crystal, symmetry, system, theory, remark, result
clean AlN(10-10) with adsorbed OH, -, "molecular adsorption, coverage 1.08 nm⁻²", HSE06-D3//r²SCAN+rVV10, not checked against measurements, adsorption energy (negative if bound) -3.39 eV
ruthenium (0001) bearing a complete H adlayer in the fcc positions, -, "reacted HfCp(NMe2)3 (turned into C11H24HfN3 (with H from the slab, with no bond to the surface)), at a coverage of 0.99/nm²", r²SCAN on r²SCAN+rVV10 geometries, other products may be lower, work function with the adsorbate 2.49 eV
interstitial C at the metastable form of the coincidence interface of Al-terminated θ-CuAl2(001) with Ta-terminated WC-type TaN(0001), -, "solute coverage 1 atom per 1.08 nm², 3:15 coincidence cell, 15° rotation, TaN strained 0.1% and -3.7%", r2SCAN meta-GGA, "this method missed its lab check; an idealized interface, with no sites tried inside the TaN; the clean interface may be only metastable; the host has moments that may be an artifact; the conductor would break within itself first; the fracture surfaces are metastable", Rice-Wang change in the work of separation per solute atom (negative if embrittling) (solute on the CuAl2 fracture surface) -0.25 eV; change in the work of separation per area (solute on the CuAl2 fracture surface) -0.04 J/m²
Br atom loss from gaseous CClBr3 to form CClBr2, -, -, PBE0-D3(BJ)//ωB97X-D3(BJ), not checked against measurements, bond dissociation energy at 0 K 2.15 eV
α-cristobalite SiO2(101) slab terminated by 2.4 Me3SiO and 2.4 OH groups per nm² of surface, -, "F atom (in F3Si; bonded to Si; one of 3 alike) of reacted SiF4 (split into CH3F3Si (with CH3 from the slab, with no bond to the surface) and F (on Si)), at a coverage of 0.61/nm²", HSE06 ΔSCF on r²SCAN+rVV10 geometries, "its lab check passed, but had no case like this; one of several forms of this termination; other products may be lower", "core-level F 1s binding energy (from the vacuum level of the adsorbate-free surface, calibrated to one measured line) 692.23 eV"
single He atom interacting with a perfect free-standing monolayer of 1H-MoS2, -, -, HSE06-D3(BJ) on r²SCAN+rVV10 geometries, r2SCAN+rVV10 missed its lab check on the few such cases measured, "adsorption energy (in its physisorption well, negative if bound) -0.027 eV"
"InGaZnO4 (amorphous, low density, 4.75 g/cm³)", -, "In atom (bonded to 5 O at 2.06 to 2.23 Å), pristine, quenched model 3", r2SCAN meta-GGA, "such values missed their lab check, which had only other elements; a learned potential made the glass", quadrupole coupling C_Q of ¹¹⁵In -170 MHz; field-gradient asymmetry η 0.69
YAG (Y3Al5O12), "Ia-3d, No. 230", "tantalum substitutional on aluminum, lattice site of multiplicity 16 and Wyckoff letter a, bonded to 6 O, bond lengths averaging 1.92 Å", HSE06 hybrid DFT, -, "distance from the Ta atom to its nearest neighbour, O (charge -1) 2.02 Å; displacement of the Ta atom from the lattice site (charge -1) 0.25 Å; distance from the Ta atom to its nearest neighbour, O (charge -2) 2.10 Å; displacement of the Ta atom from the lattice site (charge -2) 0.30 Å"
"GaMe3 adsorbed on bare NiSi(010), in the setting Pnma, whose b is the shortest axis", -, "coverage 0.89 per nm², reacted: split into GaCH3 (on Ni and Si) and 2 × CH3 (on Si), 2 Ga-C bonds opened", r²SCAN+rVV10, "not checked against measurements; the thin slab distorts; the surface is metastable, as it has a lower form; other products may be lower", reactive adsorption energy from the gas (negative if exothermic) -2.81 eV
a Si dangling bond (backed by three Si) near the interface of HfO2 on Si(001), -, "0.6 Å into the Si from interface 1, the upper (001) face of Si against HfO2, total charge 0, reaction: among the atoms of Si• + HF, a step that breaks Si-Si, Hf-F and O-H and forms Si-F, Si-H and O-Hf", RPBE, one path at one site in one model; an end point may not be fully relaxed; the path dips below its end; not checked against measurements, reaction energy (final less initial state) -0.02 eV
the aqueous cleavage of the Si-Si bond of SiH2(OH)-SiH2PH2 (a cluster model of phosphorus-doped silicon) by HF2⁻, -, "3 further explicit waters, etchant at 1 mol/L, an alternative to the lowest path found, associative path", PBE0-D3(BJ)/SMD//B3LYP-D4, this method missed its lab check, Gibbs energy barrier at 25 °C (largest rise from the reactants or any minimum reached first) 74.8 kJ/mol
(110) NiAl with 4.3 Cl nm⁻² on its terrace, -, "etch step *AlCl + *Cl → AlCl2(g) (the Al is an adatom, and takes Cl from the terrace), periodic surface cell, 0.92 nm² in area", r²SCAN+rVV10, the open-shell product is less sure, zero-point correction to the reaction energy (to the separated products) -0.04 eV